Computed values

## OsS₂ (space group Pnnm)
DFT (PBE) results
net moment: 0.0 μB per atom

## AgMn₄F₁₂ (space group Im3̄m)
DFT (PBE) results
net moment: 1.0 μB per atom

## simple cubic Bi
r2SCAN+rVV10 results
net moment: 0.0 μB per atom

## CsFeO₂ (space group P4₁2₁2)
r2SCAN+U results
net moment: 0.0 μB per atom

## Cr₂AsO₆ (space group C2/m)
DFT (r2SCAN) results
net moment: 0.0 μB per atom

## CuNi2TeO6 (space group C2/m)
DFT (r2SCAN) results
net moment: 0.0 μB per atom

## BaAlGeH (space group P3m1)
hybrid DFT (HSE06) results
net moment: 0.0 μB per atom

## Na3ZrF6 (space group C2/m)
DFT (r2SCAN) results
net moment: 0.0 μB per atom

## LiBa₂Ca₂N₃ (space group P3m1)
rev-vdW-DF2 results
net moment: 0.0 μB per atom

## MgBeSi (space group P6₃/mmc)
DFT (r2SCAN) results
net moment: 0.0 μB per atom

## FeCrO4Br (space group Imm2)
r2SCAN+U+rVV10 results
net moment: 0.0 μB per atom

## Mn₂CrCl₆ (space group Pnnm)
DFT (r2SCAN) results
net moment: 0.0 μB per atom